the second intermediate in the aqueous cleavage of the Si-Si bond of Si(OSiH3)(SiH3)2-SiH3 (a cluster model of silicon under its native oxide) by OH⁻ (3 further explicit waters, etchant at 1 mol/L, associative path; at this point: with the bond broken and a new group on the center) was studied in ωB97M-V/SMD//B3LYP-D4, where its intrinsic atomic orbital (IAO) charge on the Si center equals 1.03 e and its IAO-derived partial atomic charge on the Si being displaced equals -0.23 e.

Within ωB97M-V/SMD//B3LYP-D4, the second intermediate in the aqueous cleavage of the Si-Si bond of SiH(SiH3)F-SiH3 (a cluster model of silicon) by OH⁻ (3 further explicit waters, etchant at 1 mol/L, associative path; at this point: with the bond broken and a new group on the center) is found to have an intrinsic atomic orbital (IAO) charge on the Si center of 1.26 e, an IAO-derived partial atomic charge on the Si being displaced of -0.20 e and a Si–O Wiberg index for the newly created bond of 0.82.

the third transition state in the aqueous cleavage of the Si-Si bond of SiH2(OH)-SiH3 (a cluster model of silicon) by HF (3 further explicit waters, etchant at 1 mol/L, associative path; at this point: 3 H transfers) was studied in ωB97M-V/SMD//B3LYP-D4, where its intrinsic atomic orbital (IAO) charge on the Si center equals 1.42 e and its IAO-derived partial atomic charge on the Si being displaced equals -0.09 e.

Within ωB97M-V/SMD//B3LYP-D4, the second intermediate in the aqueous cleavage of the Si-Si bond of SiH(OH)-SiH2 in the ring SiH(OH)(SiH2)4 (a cluster model of amorphous silicon) by HF2⁻ (3 further explicit waters, etchant at 1 mol/L, associative path; at this point: with the bond broken and a new group on the center) is found to have an intrinsic atomic orbital (IAO) charge on the Si center of 1.28 e, an IAO-derived partial atomic charge on the Si being displaced of -0.34 e and a Si–F Wiberg index for the newly created bond of 0.60.

the third transition state in the aqueous cleavage of the Si-Si bond of Si(OSiH3)3-SiH3 (a cluster model of silicon under its native oxide) by F⁻ (3 further explicit waters, etchant at 1 mol/L, associative path; at this point: H transfer) was studied in ωB97M-V/SMD//B3LYP-D4, where its intrinsic atomic orbital (IAO) charge on the Si center equals 2.00 e and its IAO-derived partial atomic charge on the Si being displaced equals 0.06 e.

Within ωB97M-V/SMD//B3LYP-D4, the third intermediate in the aqueous cleavage of the Si-Si bond of SiF-Si under the dimer of a nine-atom cage cut from Si(100) and capped with H (a cluster model of silicon) by F⁻ (3 further explicit waters, etchant at 1 mol/L, associative path; at this point: with the bond broken and a new group on the center) is found to have an intrinsic atomic orbital (IAO) charge on the Si center of 1.19 e, an IAO-derived partial atomic charge on the Si being displaced of -0.33 e and a Si–O Wiberg index for the newly created bond of 0.33.

the third transition state in the aqueous cleavage of the Si-C bond of Si(OH)3-C≡CH (a cluster model of a low-k film, as made or after a plasma) by HF2⁻ (3 further explicit waters, etchant at 1 mol/L, associative path; at this point: 2 H transfers) was studied in ωB97M-V/SMD//B3LYP-D4, where its intrinsic atomic orbital (IAO) charge on the Si center equals 1.99 e and its IAO-derived partial atomic charge on the C being displaced equals -0.47 e.

the third transition state in the aqueous cleavage of the Si-Si bond of Si(OH)3-SiH2OH (a cluster model of silicon) by HF (3 further explicit waters, etchant at 1 mol/L, associative path; at this point: 2 H transfers) was studied in ωB97M-V/SMD//B3LYP-D4, where its intrinsic atomic orbital (IAO) charge on the Si center equals 1.97 e and its IAO-derived partial atomic charge on the Si being displaced equals 0.40 e.

Within ωB97M-V/SMD//B3LYP-D4, the third transition state in the aqueous cleavage of the Si-Si bond of Si(SiH3)F2-SiH3 (a cluster model of silicon) by HF with acetic acid (3 further explicit waters, etchant at 1 mol/L, its parts already together, associative path; at this point: 2 H transfers) is found to have an intrinsic atomic orbital (IAO) charge on the Si center of 1.67 e and an IAO-derived partial atomic charge on the Si being displaced of -0.19 e.

Within ωB97M-V/SMD//B3LYP-D4, INT2 for Si–Ge bond cleavage in Si(OH)₃-GeH₃ (SiGe cluster model) by aqueous HF₂⁻ (3 further explicit waters, etchant at 1 mol/L, associative path; at this point: with the bond broken and a new group on the center) is found to have an intrinsic atomic orbital (IAO) charge on the Si center of 1.99 e, an IAO-derived partial atomic charge on the Ge being displaced of -0.33 e and a Si–F Wiberg index for the newly created bond of 0.62.

Within ωB97M-V/SMD//B3LYP-D4, INT2 for Si–Ge bond cleavage in Si(GeH₃)(OH)₂-GeH₃ (SiGe cluster model) by aqueous NH₂O⁻ (3 further explicit waters, etchant at 1 mol/L, associative path; at this point: with the bond broken and a new group on the center) is found to have an intrinsic atomic orbital (IAO) charge on the Si center of 1.54 e and an IAO-derived partial atomic charge on the Ge being displaced of -0.38 e.

Within ωB97M-V/SMD//B3LYP-D4, the second intermediate in the aqueous cleavage of the Si-Si bond of Si(SiH3)(OH)F-SiH3 (a cluster model of silicon) by HF2⁻ (3 further explicit waters, etchant at 1 mol/L, associative path; at this point: with the bond broken and a new group on the center) is found to have an intrinsic atomic orbital (IAO) charge on the Si center of 1.65 e and an IAO-derived partial atomic charge on the Si being displaced of -0.27 e.

the second intermediate in the aqueous cleavage of the Si-Si bond of Si(SiH3)2(OH)-SiH3 (a cluster model of silicon) by water (helped by ethylenediamine) (3 further explicit waters, etchant at 1 mol/L, associative path; at this point: with the bond broken and a new group on the center) was studied in ωB97M-V/SMD//B3LYP-D4, where its intrinsic atomic orbital (IAO) charge on the Si center equals 1.06 e and its IAO-derived partial atomic charge on the Si being displaced equals -0.27 e.

the third intermediate in the aqueous cleavage of the Si-Si bond of SiF-Si across the dimer of a nine-atom cage cut from Si(100) and capped with H (a cluster model of silicon) by F⁻ (3 further explicit waters, etchant at 1 mol/L, associative path; at this point: with the bond broken and a new group on the center) was studied in ωB97M-V/SMD//B3LYP-D4, where its intrinsic atomic orbital (IAO) charge on the Si center equals 1.17 e, its IAO-derived partial atomic charge on the Si being displaced equals -0.44 e and its Si–O Wiberg index for the newly created bond equals 0.28.

Within ωB97M-V/SMD//B3LYP-D4, the third transition state in the aqueous cleavage of the Si-Si bond of SiH(SiH3)(OH)-SiH3 (a cluster model of silicon) by F⁻ (3 further explicit waters, etchant at 1 mol/L, associative path; at this point: H transfer) is found to have an intrinsic atomic orbital (IAO) charge on the Si center of 1.26 e and an IAO-derived partial atomic charge on the Si being displaced of -0.09 e.

the fourth transition state in the aqueous oxidation of the Si-Sn bond of SiF3-SnH3 (a cluster model of SiGeSn) by HO2⁻ (3 further explicit waters, etchant at 1 mol/L, multistep oxidation; at this point: H transfer) was studied in ωB97M-V/SMD//B3LYP-D4, where its intrinsic atomic orbital (IAO) charge on the Si center equals 2.06 e and its IAO-derived partial atomic charge on the Sn being displaced equals -0.17 e.